Sr(111)/LaOBr(001) (matlockite structure) by r2SCAN+rVV10 -> interfacial separation 2.93 Å
Os(0001)/LaScO3(100) (orthorhombic perovskite structure) by r2SCAN+rVV10 -> interfacial separation 2.03 Å
Cr(110) on SrO(001) (rock salt structure) by r2SCAN+rVV10 -> interfacial separation 2.72 Å
Al(001)/GaN(11−20) (wurtzite structure) by r2SCAN+rVV10 -> interfacial separation 1.96 Å
CuPd(110)/AlN(11−20) (wurtzite structure) by r2SCAN+rVV10 -> interfacial separation 2.02 Å
Pt(111)/ThO2(111) (fluorite structure) by r2SCAN+rVV10 -> interfacial separation 2.35 Å
Ti(0001)/LaScO3(010) (orthorhombic perovskite structure) by r2SCAN+rVV10 -> interfacial separation 1.23 Å
Bi(0001)/HfO2(110) (polar orthorhombic hafnia structure) by r2SCAN+rVV10 -> interfacial separation 2.35 Å
Rh(111)/CaMoO4(112) (scheelite structure) by r2SCAN+rVV10 -> interfacial separation 1.54 Å
Pt(111)/TiO2(001) (brookite structure) by r2SCAN+rVV10 -> interfacial separation 1.98 Å
Pb(001)/MgTiO3(0001) (ilmenite structure) by r2SCAN+rVV10 -> interfacial separation 2.53 Å
Au(111)/HfGeO4(112) (scheelite structure) by r2SCAN+rVV10 -> interfacial separation 1.94 Å
RuAl(110)/Pd2Si(10−11) (Fe2P structure) by r2SCAN+rVV10 -> interfacial separation 1.81 Å
W(110) on Ca-ended CaZrO3(010) (orthorhombic perovskite structure) by r2SCAN+rVV10 -> interfacial separation 2.31 Å
Pd(111)/SiO2(100) (rutile structure) by r2SCAN+rVV10 -> interfacial separation 2.59 Å
Rh(001)/N-terminated TaN(11−21) (ε-TaN structure) by r2SCAN+rVV10 -> interfacial separation 1.56 Å
W(110)/ZrO2(111) (baddeleyite structure) by r2SCAN+rVV10 -> interfacial separation 1.54 Å
AgMg(110) on LaGaO3(120) (orthorhombic perovskite structure) by r2SCAN+rVV10 -> interfacial separation 1.29 Å
Pd(001) on AlPO4(10−12) (berlinite structure) by r2SCAN+rVV10 -> interfacial separation 1.78 Å
Rh(001)/AlF3(10−10) (rhombohedral trifluoride structure) by r2SCAN+rVV10 -> interfacial separation 2.45 Å
NiAl(110)/MgO(110) (rock salt structure) by r2SCAN+rVV10 -> interfacial separation 2.12 Å
Tl(0001)/SiC(10−10) (4H structure) by r2SCAN+rVV10 -> interfacial separation 1.98 Å
Co(0001) on Zr-ended SrZrO3(101) (orthorhombic perovskite structure) by r2SCAN+rVV10 -> interfacial separation 2.27 Å
Pt3Sn(111)/WO2(100) (tugarinovite structure) by r2SCAN+rVV10 -> interfacial separation 2.05 Å
Cr(110) on LiF(001) (rock salt structure) by r2SCAN+rVV10 -> interfacial separation 2.49 Å
Ta(110) on TaSi2(11−21) (C40 structure) by r2SCAN+rVV10 -> interfacial separation 1.93 Å
Sc(0001)/CaMoO4(112) (scheelite structure) by r2SCAN+rVV10 (remark: the interface didn't stay intact) -> interfacial separation -0.50 Å
TiN(001)/ZrO2(001) (tetragonal zirconia structure) by r2SCAN+rVV10 -> interfacial separation 1.99 Å
Cr(110) on BaO(110) (rock salt structure) by r2SCAN+rVV10 -> interfacial separation 1.30 Å
W(110)/HfC(110) (rock salt structure) by r2SCAN+rVV10 -> interfacial separation 1.75 Å
CuZn(110)/CeO2(111) (fluorite structure) by r2SCAN+rVV10 -> interfacial separation 2.00 Å
Ni(001)/SrMoO4(001) (scheelite structure) by r2SCAN+rVV10 -> interfacial separation 1.58 Å